{"formula": "orthorhombic CaIn4Ni", "sg": "No. 63", "case": "(1 1 0) surface, 8.5-Å-thick slab", "xc": "DFT (r2SCAN)", "average nearest-neighbor distance ⟨dNN⟩ [angstrom]": 2.733, "film thickness (nucleus to nucleus) [angstrom]": 7.816, "shortest interatomic distance d_min [angstrom]": 2.542}